First-principles data

The neutral point defect V_O (next to 1 Ta) in TaScBa₂O₆ in #38 (30-atom cell, from the pure elements) was studied in DFT-PBE, where its formation enthalpy equals 6.03 eV. The neutral point defect Sn_Cd in SnCdPt₂ in #187 (32-atom cell, from the pure elements) was studied in SevenNet-l3i5 (machine-learned potential), where its formation enthalpy equals -0.81 eV. Within DFT-PBEsol, a neutral O interstitial in Ta2CuAl in Pmmm (32-atom cell, from the pure elements) is found to have a formation enthalpy of -1.99 eV. Within DFT-PBEsol, a neutral Cs vacancy in Cs2AgInCl6 double perovskite in Fm-3m (30-atom cell, from the pure elements) is found to have a formation enthalpy of 4.81 eV. Within DFT-PBE, the neutral point defect P_Al (next to 4 As) in InAl₃PAs₃ in #38 (32-atom cell, from the pure elements) (remark: doubtful: it includes the strain energy of another functional's geometry) is found to have a formation enthalpy of 2.62 eV. The neutral point defect Mgᵢ in AlScMgO₄ in #160 (under +0.5% of biaxial strain in the (0001) plane (on the ordered crystal's own axes), 28-atom cell, from the pure elements) was studied in DFT (LDA) (remark: doubtful: it includes the strain energy of another functional's geometry), where its formation enthalpy equals 4.08 eV. The neutral point defect Siᵢ in TaSiC₂ in #186 (32-atom cell, from the pure elements) was studied in DFT-PBEsol, where its formation enthalpy equals 2.11 eV. Within PET-OMat-S (machine-learned potential), the neutral point defect Kᵢ in ordered KCl₀.₆Br₀.₄ in #12 (30-atom cell, from the pure elements) is found to have a formation enthalpy of 1.51 eV. The neutral point defect P_As in Sc₂AsPO₈ in #119 (48-atom cell, from the pure elements) was studied in DFT-PBEsol (remark: doubtful: it includes the strain energy of another functional's geometry), where its formation enthalpy equals -3.97 eV. Within DFT-PBE, a neutral Co vacancy in LiSr2CoN2 in P42/mnm (24-atom cell, from the pure elements) is found to have a formation enthalpy of 2.47 eV. The neutral point defect V_Cd in ordered Cd₀.₂₅Hg₀.₇₅Te in #215 (32-atom cell, from the pure elements) was studied in PBEsol+D3(BJ) (remark: doubtful: it includes the strain energy of another functional's geometry), where its formation enthalpy equals 2.20 eV. Within DFT-PBE, the neutral point defect V_Hf (site 1 of 2) in WHf₄C₅ in #166 (30-atom cell, from the pure elements) (remark: doubtful: it includes the strain energy of another functional's geometry) is found to have a formation enthalpy of 7.22 eV. Within PBEsol+D3, a neutral P vacancy (next to 3 Al and 1 Ga) in Ga2AlP3 in P3m1 (24-atom cell, from the pure elements) (remark: doubtful: it includes the strain energy of another functional's geometry) is found to have a formation enthalpy of 4.02 eV. Within DFT (r2SCAN), the neutral point defect Oᵢ in CuSr₂AsO₆ in #225 (40-atom cell, from the pure elements) (remark: doubtful: it includes the strain energy of another functional's geometry) is found to have a formation enthalpy of 3.43 eV. The neutral point defect V_Sc in Cu₂ScN₂I in #187 (24-atom cell, from the pure elements) was studied in DFT (LDA) (remark: doubtful: it includes the strain energy of another functional's geometry), where its formation enthalpy equals 4.11 eV. The neutral point defect V_Si (site 3 of 3) in ordered Ge₀.₄Si₀.₆ in #2 (30-atom cell, Ge-rich) was studied in RPBE (remark: doubtful: it includes the strain energy of another functional's geometry), where its formation enthalpy equals 2.64 eV. Within MACE-MPA-0 (machine-learned potential), a neutral Y vacancy in YTh3 in Pm-3m (32-atom cell, Th-rich) is found to have a formation enthalpy of 2.13 eV. The neutral point defect Oᵢ in ordered Mg₀.₂Zn₀.₈O in #8 (30-atom cell, from the pure elements) was studied in DFT (LDA) (remark: doubtful: it includes the strain energy of another functional's geometry), where its formation enthalpy equals 0.65 eV. The neutral point defect V_Se (next to 3 Bi and 3 Sb) in a sheet of Bi₂Sb₂Se₃Te₃ (20-atom cell, from the pure elements) was studied in MACE-MPA-0+D3(BJ) (machine-learned potential), where its formation enthalpy equals 1.93 eV. Within r2SCAN+rVV10, a neutral O interstitial in wurtzite ZnS in P63mc (36-atom cell, Zn-rich) (remark: doubtful: it includes the strain energy of another functional's geometry) is found to have a formation enthalpy of 0.24 eV. Within PET-OMAD-S (machine-learned potential), the neutral point defect V_S (site 3 of 3) in Pb₆S₅Se in #10 (24-atom cell, from the pure elements) is found to have a formation enthalpy of 2.21 eV. Within PET-OMAD-S (machine-learned potential), the neutral point defect V_W (site 1 of 2) in MoW₂NbS₈ in #156 (36-atom cell, from the pure elements) (remark: doubtful: it includes the strain energy of another functional's geometry) is found to have a formation enthalpy of 6.07 eV. Within MACE-MPA-0+D3(BJ) (machine-learned potential), the neutral point defect Oᵢ in ferroelectric TaLiO₃ in #161 (40-atom cell, from the pure elements) is found to have a formation enthalpy of 1.76 eV. Within MACE-MPA-0+D3(BJ) (machine-learned potential), the neutral point defect V_Zr (4-fold site) in Zr₃Ge₃N₈ in #166 (28-atom cell, from the pure elements) is found to have a formation enthalpy of 8.38 eV.